First-principles data

crystal & symmetry & method & result \\
\hline
monoclinic CaC8O4F4·4H2O & P2_1/m & r2SCAN+rVV10 & stiffness matrix element C46 0.3 GPa \\
monoclinic CuAl & Cm & r2SCAN & stiffness matrix element C46 8.7 GPa \\
Zr3Ni2Si4 & C2/m & r2SCAN & stiffness matrix element C44 105 GPa; stiffness matrix element C55 78.2 GPa; stiffness matrix element C66 115 GPa; stiffness matrix element C15 -17.2 GPa; stiffness matrix element C25 2.2 GPa; stiffness matrix element C35 -10.9 GPa \\
hexagonal CaHg3 & P6_3/mmc & r2SCAN & stiffness matrix element C11 51.4 GPa; stiffness matrix element C12 42.4 GPa; stiffness matrix element C13 33.6 GPa; stiffness matrix element C33 75.1 GPa; stiffness matrix element C44 13.4 GPa \\
monoclinic ordered Sr3Sb0.5P1.5 & P2_1/m & r2SCAN+rVV10 & stiffness matrix element C44 21.6 GPa; stiffness matrix element C55 17.1 GPa; stiffness matrix element C66 17.5 GPa; stiffness matrix element C15 2.0 GPa; stiffness matrix element C25 0.4 GPa; stiffness matrix element C35 -5.2 GPa \\
La2Ni2SbP & P-6m2 & r2SCAN & stiffness matrix element C11 162 GPa; stiffness matrix element C12 90.7 GPa; stiffness matrix element C13 64.2 GPa; stiffness matrix element C33 128 GPa; stiffness matrix element C44 45.4 GPa \\
monoclinic Sn4SI6 & C2/m & r2SCAN+rVV10 & stiffness matrix element C46 0.4 GPa \\
monoclinic AgBi2S3F & P2_1/m & r2SCAN & stiffness matrix element C46 -5.3 GPa \\
rhombohedral Sc4Pd2Al & R-3m & r2SCAN & stiffness matrix element C11 120 GPa; stiffness matrix element C12 95.8 GPa; stiffness matrix element C13 61.0 GPa; stiffness matrix element C33 118 GPa; stiffness matrix element C44 40.1 GPa; stiffness matrix element C14 4.6 GPa \\
triclinic CuC10N2H8Cl4 & P-1 & r2SCAN+rVV10 & stiffness matrix element C11 22.8 GPa; stiffness matrix element C12 7.7 GPa; stiffness matrix element C13 6.7 GPa; stiffness matrix element C22 21.5 GPa; stiffness matrix element C23 15.2 GPa; stiffness matrix element C33 20.6 GPa \\
hexagonal Hf6RhAs2 & P-62m & r2SCAN & stiffness matrix element C11 247 GPa; stiffness matrix element C12 102 GPa; stiffness matrix element C13 96.5 GPa; stiffness matrix element C33 229 GPa; stiffness matrix element C44 99.6 GPa \\
tetragonal YMn2Ge2 & I4/mmm & r2SCAN & stiffness matrix element C11 156 GPa; stiffness matrix element C12 47.4 GPa; stiffness matrix element C13 49.8 GPa; stiffness matrix element C33 157 GPa; stiffness matrix element C44 50.0 GPa; stiffness matrix element C66 49.7 GPa \\